First-principles data

rev-vdW-DF2//r²SCAN+rVV10 predicts that the reaction O-H* + Ru(acac)3 → O-Ru(acac)2* + Hacac (Ru(acac)3 = tris(acetylacetonato)ruthenium) at a full inhibitor layer of acetic acid (bound by AcOH + OH* → C2H3O2* + H2O; 3.4 per nm²), less one molecule per cell, on amorphous SiO2 with 4.1 OH per 100 Å² of surface (1.45 nm² of surface per supercell) (remark: not checked against measurements; one patch of a glass that a learned potential made; the slab has a lower form) has a reaction energy (from the separated reactants to the adsorbed products) of -0.13 eV and a reaction energy (from the separated reactants to the separated products) of 0.23 eV. DFT (r2SCAN) predicts that B2 LuIr (space group Pm-3m) (r2SCAN structure) has a product ρλ of resistivity and mean free path (constant mean free path) of 19.7 ×10⁻¹⁶ Ω m². r²SCAN-D4//ωB97X-D3(BJ) predicts that the gas-phase dissociative electron attachment e⁻ + (CH2SiH2)3 → C3H11Si3⁻ (SMILES [CH]1[SiH2]C[SiH2]C[SiH2]1) + H (parent molecule: 1,3,5-trisilacyclohexane) (remark: not checked against measurements) has a thermochemical threshold energy at 0 K of 2.25 eV. PBE0-D3(BJ)//ωB97X-D3(BJ) predicts that the I⁺ + Ga + 2e⁻ channel in the electron ionization of gas-phase GaI (remark: not checked against measurements) has a thermochemical threshold energy at 0 K of 13.85 eV. PBE0-D3(BJ)//ωB97X-D3(BJ) predicts that gaseous MoCl2(CO)3 (name: tricarbonyldichloromolybdenum) (remark: a ground state's spin is unsure) has an electronic energy of the triplet relative to the singlet of 0.07 eV. ωB97M-V/C-PCM//B3LYP-D4 predicts that HCl-mediated Al–O bond scission in the Al2O3 model cluster Al(OH)2(H2O)-OAl(OH)2(H2O) in water (route starting with metal binding of the new group, in 1 M pre-associated etchant with 3 extra explicit solvent waters) (remark: this method missed its lab check; the metal has fewer neighbors than in many solids, so may react far more easily than its film; the metal may hold too few waters; ωB97M-V's barriers on metals are below measured ones; forms with a further bridge, which can be much lower, were left out) has a Gibbs energy barrier at 25 °C (largest rise from the reactants or any minimum reached first) of 60.2 kJ/mol and a log10 of the Eyring rate per bond in s⁻¹ (25 °C, 1 mol/L of preassociated etchant) of 2.2. HSE06-D3(BJ)//r²SCAN+rVV10 gives MoCl5 adsorbed on a full inhibitor layer of isopropanol (bound by iPrOH + OH* → C3H7O* + H2O; 3.6 per nm²), less one molecule per cell, on amorphous Al2O3 with 7.2 OH per 100 Å² of surface (1.11 nm² of surface per supercell) (remark: not checked against measurements; one patch of a glass that a learned potential made; the slab has a lower form) a molecular adsorption energy (negative if bound) of -1.01 eV. DFT (r2SCAN) gives hafnium on an aluminum site at an antiphase domain boundary lying on (110) in ruthenium aluminide (space group No. 221) (displacement vector 1/2[1-11], after lateral displacement from the ideal structure) (remark: not checked against measurements) a segregation energy (on the site nearest the fault plane, negative if bound) of -0.042 eV. r²SCAN+rVV10 with HSE06 band edges predicts that a Ta interstitial in ordered In0.75Al0.25As (space group No. 215) (ordered structure, atoms exchanged with the bulk elements) (remark: a lower state may be missing; not checked against measurements) has a formation energy with Fermi level in mid gap of 3.54 eV and a most stable charge with Fermi level in mid gap of 3 e. LC-ωPBE-D3(BJ)/SMD//B3LYP-D4 with no outer waters gives the aqueous conversion of [MoO2(C3H4O3)(OH)(H2O)]⁻ (distorted octahedral, singlet, ligand bound by 1 alcohol O and 1 carboxyl O) to [MoO2(C3H4O3)(OH)]⁻ (trigonal bipyramidal, singlet, ligand bound by 1 alcohol O and 1 carboxyl O) (balanced by liquid water; ligand, in any protonation state: L-lactate) (remark: not checked against measurements) a standard Gibbs energy change at 25 °C of -6.9 kJ/mol. PBEsol + transition-state theory with r²SCAN vibrations predicts that Cu vacancy in Cu3Al (space group Pmmn) (with the a axis shorter than b) (remark: the same calculation in r2SCAN missed its lab check on diffusion in compounds) has a log10 of the defect's own diffusion coefficient in cm²/s at 300 °C (along b) of -8.8. rev-vdW-DF2 gives CH2C(CH2)CH2O_ads on ruthenium (10-11) a net Bader charge on the adsorbate of -0.89 e, a work function change on adsorption (one adsorbate per 0.93 nm²) of -0.89 eV and a highest harmonic wavenumber of the adsorbate of 3047 cm-1. r²SCAN + defect scattering theory predicts that Si-site S in cobalt monosilicide (space group No. 198) (remark: not checked against measurements; only the initial slope, as a whole at.% may add far less; may not be converged with the cell's size) has a residual resistivity in the dilute limit of 240 μΩ cm per at.%. PBEsol on r²SCAN+rVV10 geometries gives a free-standing (001) film of 6 cation layers cut from tetragonal (P42/nmc) HfO2 (indexed on a 3.6 × 3.6 × 5.2 Å cell, bare) (remark: not checked against measurements) a surface energy (mean of both faces) of 1.4 J/m², an energy relative to the bulk monoclinic (P21/c) phase of 516.6 meV per cation, an energy of the crystal that it was cut from relative to the bulk monoclinic (P21/c) phase of 134.8 meV per cation and a magnitude of the difference between its faces' vacuum levels of 0.00 eV. binary-encounter-Bethe (BEB) theory on Hartree-Fock orbitals with an ωB97M-V threshold gives gaseous InMe(NMe3) (name: methyl(trimethylamine)indium) (remark: not checked against measurements) a total electron-impact ionization cross section at 50 eV of 17.3 Å², a total electron-impact ionization cross section at 70 eV of 18.2 Å², a total electron-impact ionization cross section at 100 eV of 17.6 Å², a total electron-impact ionization cross section at 200 eV of 14.1 Å², a total electron-impact ionization cross section at 500 eV of 8.36 Å² and a total electron-impact ionization cross section at 1000 eV of 5.11 Å². rev-vdW-DF2 gives the reaction TiCpCl3* → Ti(cyclo[CCHCHCHCH])Cl3* + H* on Al-terminated γ-TiAl(110) (remark: this method puts whole depositions too far uphill) a reaction energy (each species adsorbed separately) of -0.82 eV.